Calculated properties

In2O3-ZnO-SiO2-Ga2O3 glass (32 mol% In2O3, 31.3 mol% SiO2 and 4.1 mol% Ga2O3, balance ZnO) by DFT (r2SCAN) (remark: a learned potential made the glass) -> static dielectric constant ε_0 12.0
Te51Se34Ge15 glass by DFT (r2SCAN) (remark: a learned potential made the glass) -> static dielectric constant ε_0 19.4
ZrO2-ZnO glass (36 mol% ZnO, balance ZrO2) by DFT (r2SCAN) (remark: a learned potential made the glass) -> static dielectric constant ε_0 21.4
amorphous Ge24S50Te26 by DFT (r2SCAN) (remark: a learned potential made the glass) -> static dielectric constant ε_0 8.95
Si0.43Y0.26Al0.24B0.07O1.25N0.31 glass by DFT (r2SCAN) (remark: a learned potential made the glass) -> static dielectric constant ε_0 9.36
La0.7Zr0.3ON0.43 glass by DFT (r2SCAN) (remark: a learned potential made the glass) -> static dielectric constant ε_0 25.8
amorphous Zn71W20In9 oxide by DFT (r2SCAN) (remark: a learned potential made the glass) -> static dielectric constant ε_0 14.1
B2O3/Al2O3-doped SiO2 glass (6.7 mol% B2O3 and 4.4 mol% Al2O3) by DFT (r2SCAN) (remark: a learned potential made the glass) -> static dielectric constant ε_0 4.02
amorphous Sb25Sn15Ag10Se50 by DFT (r2SCAN) (remark: a learned potential made the glass) -> static dielectric constant ε_0 36.0
amorphous La75Ti25 oxide by DFT (r2SCAN) (remark: a learned potential made the glass) -> static dielectric constant ε_0 23.5
amorphous Ta35Ti26Zr22La17 oxide by DFT (r2SCAN) (remark: a learned potential made the glass) -> static dielectric constant ε_0 23.6
amorphous Si48Al36Zr16 oxynitride with 50% N by DFT (r2SCAN) (remark: a learned potential made the glass) -> static dielectric constant ε_0 10.9
Ta0.6Nb0.4O2.5 glass by DFT (r2SCAN) (remark: a learned potential made the glass) -> static dielectric constant ε_0 20.2
ZnO-GeO2-WO3-Al2O3 glass (23.3 mol% GeO2, 18 mol% WO3 and 5.8 mol% Al2O3, balance ZnO) by DFT (r2SCAN) (remark: a learned potential made the glass) -> static dielectric constant ε_0 12.3
Ga2O3-In2O3-WO3 glass (18.2 mol% WO3 and 10 mol% In2O3, balance Ga2O3) by DFT (r2SCAN) (remark: a learned potential made the glass) -> static dielectric constant ε_0 11.5
Se40Te34Ge20Si6 glass by DFT (r2SCAN) (remark: a learned potential made the glass) -> static dielectric constant ε_0 14.9
amorphous Sb40As15Se33Te12 by DFT (r2SCAN) (remark: a learned potential made the glass) -> static dielectric constant ε_0 34.7
Te50Se25Ge20S5 glass by DFT (r2SCAN) (remark: a learned potential made the glass) -> static dielectric constant ε_0 17.8
amorphous Si50Al34Y16 oxynitride with 15% N by DFT (r2SCAN) (remark: a learned potential made the glass) -> static dielectric constant ε_0 8.21
amorphous Hf71Y18Zr11 oxide by DFT (r2SCAN) (remark: a learned potential made the glass) -> static dielectric constant ε_0 21.3
Zr0.5Hf0.4La0.1O0.9N0.7 glass by DFT (r2SCAN) (remark: a learned potential made the glass) -> static dielectric constant ε_0 27.4
Si0.61Y0.39O1.1N0.47 glass by DFT (r2SCAN) (remark: a learned potential made the glass) -> static dielectric constant ε_0 11.2
amorphous Si53B47 oxynitride with 22% N by DFT (r2SCAN) (remark: a learned potential made the glass) -> static dielectric constant ε_0 4.17
B0.5N0.5 glass (mass density 2.152 g cm⁻³) by DFT (r2SCAN) (remark: a learned potential made the glass) -> static dielectric constant ε_0 5.76
amorphous Si78Zr22 oxide by DFT (r2SCAN) (remark: a learned potential made the glass) -> static dielectric constant ε_0 5.60
ZnO-WO3-GeO2 glass (20 mol% WO3 and 17 mol% GeO2, balance ZnO) by DFT (r2SCAN) (remark: a learned potential made the glass) -> static dielectric constant ε_0 11.6
amorphous Si55La25Ti20 oxide by DFT (r2SCAN) (remark: a learned potential made the glass) -> static dielectric constant ε_0 10.6
ZnO-WO3-SiO2-GeO2 glass (20 mol% WO3, 19 mol% SiO2 and 11 mol% GeO2, balance ZnO) by DFT (r2SCAN) (remark: a learned potential made the glass) -> static dielectric constant ε_0 9.54
ZnO-SnO2-SiO2 glass (20 mol% SnO2 and 16 mol% SiO2, balance ZnO) by DFT (r2SCAN) (remark: a learned potential made the glass) -> static dielectric constant ε_0 12.2
SiO2-La2O3-TiO2 glass (17.6 mol% La2O3 and 16.5 mol% TiO2, balance SiO2) by DFT (r2SCAN) (remark: a learned potential made the glass) -> static dielectric constant ε_0 12.4
Ta2O5-ZrO2 glass (43.9 mol% Ta2O5, balance ZrO2) by DFT (r2SCAN) (remark: a learned potential made the glass) -> static dielectric constant ε_0 20.5
Si0.68Y0.2B0.12O0.57N0.85 glass by DFT (r2SCAN) (remark: a learned potential made the glass) -> static dielectric constant ε_0 9.06